{"formula": "MgAg6Cl8", "sg": "I4/mmm, #139", "case": "S atom occupying a Cl lattice site (6-fold site), 1/16 substitution", "xc": "MACE-MPA-0 (machine-learned potential)", "ΔE_sub [eV]": 1.25}
{"formula": "IrCu6Al", "sg": "P4/mmm, #123", "case": "Au atom occupying an Ir lattice site, 1/4 substitution", "xc": "LDA", "remark": "doubtful: it includes the strain energy of another functional's geometry", "ΔE_sub [eV]": -0.24}
{"formula": "In3Ga2Al3N8", "sg": "P3m1", "case": "Cd substituting for Ga (site 2 of 2), 1 in 6", "xc": "PBEsol", "ΔE_sub [eV]": 3.16}
{"formula": "MgZn3S3Se", "sg": "R3m", "case": "Cu substituting for Zn (next to 4 S), 1 in 12", "xc": "PBEsol", "ΔE_sub [eV]": 1.69}
{"formula": "TiO2-II", "sg": "Pbcn, #60", "case": "F atom occupying an O lattice site, 1/16 substitution", "xc": "SevenNet-0 (machine-learned potential)", "ΔE_sub [eV]": -0.32}
{"formula": "MgY2C2", "sg": "P-6m2", "case": "Au substituting for Mg, 1 in 7", "xc": "PBEsol", "ΔE_sub [eV]": 0.37}
{"formula": "PdSi", "sg": "P213, #198", "case": "As atom occupying a Si lattice site, 1/16 substitution", "xc": "PET-OMAD-S (machine-learned potential)", "ΔE_sub [eV]": 0.62}
{"formula": "Al3AsSb2", "sg": "P3m1, #156", "case": "Sn atom occupying a Sb lattice site (site 3 of 4), 1/12 substitution", "xc": "r2SCAN", "remark": "doubtful: it includes the strain energy of another functional's geometry", "ΔE_sub [eV]": 1.28}
{"formula": "BaCaSb4", "sg": "Pm, #6", "case": "Bi atom occupying a Sb lattice site (site 4 of 4), 1/16 substitution", "xc": "PBEsol", "remark": "doubtful: it includes the strain energy of another functional's geometry", "ΔE_sub [eV]": 0.10}
{"formula": "RbLiO", "sg": "P63/mmc", "case": "Ni substituting for Li, 1 in 8", "xc": "SCAN", "remark": "doubtful: it includes the strain energy of another functional's geometry", "ΔE_sub [eV]": 2.82}
{"formula": "Heusler ScCu2In", "sg": "Fm-3m", "case": "Cd substituting for In, 1 in 8", "xc": "PBE", "remark": "doubtful", "ΔE_sub [eV]": 0.46}
{"formula": "wurtzite LiF", "case": "O atom occupying a F lattice site, 1/18 substitution", "xc": "SevenNet-l3i5 (machine-learned potential)", "ΔE_sub [eV]": 4.28}
{"formula": "Zr2CS MAX phase", "case": "P atom occupying a C lattice site, 1/8 substitution", "xc": "PBEsol", "ΔE_sub [eV]": 0.26}
{"formula": "Hf3ZrMo2N6", "sg": "R3, #146", "case": "Na atom occupying a Zr lattice site, 1/4 substitution", "xc": "r2SCAN", "ΔE_sub [eV]": 1.42}
{"formula": "zinc-blende BeTe", "case": "Bi atom occupying a Te lattice site, 1/16 substitution", "xc": "r2SCAN", "remark": "doubtful", "ΔE_sub [eV]": 2.49}
{"formula": "Ti2ZrN3", "sg": "I4/mmm", "case": "Sn substituting for Ti, 1 in 10", "xc": "PBEsol", "ΔE_sub [eV]": 6.14}